Calculated properties

With r2SCAN with HSE06's shift, we obtain for non-crystalline Ge49Te23Se28 (remark: a learned potential made the glass; this method failed a lab check: Tauc gap, between like materials) a computed Tauc gap of 0.652 eV.

With r2SCAN with HSE06's shift, we obtain for non-crystalline 81.3HfO2·9.9La2O3·8.8SiO2 (remark: a learned potential made the glass) a computed Tauc gap of 5.52 eV and a refractive index at 633 nm of 2.044.

Calculations on non-crystalline 34.2Y2O3·65.8ZrO2 with r2SCAN with HSE06's shift (remark: a learned potential made the glass) yield a computed Tauc gap of 5.16 eV and a refractive index at 633 nm of 2.096.

Calculations on non-crystalline In8Ge13Te20Se59 with r2SCAN with HSE06's shift (remark: a learned potential made the glass; this method failed a lab check: Tauc gap, between like materials) yield a computed Tauc gap of 1.12 eV.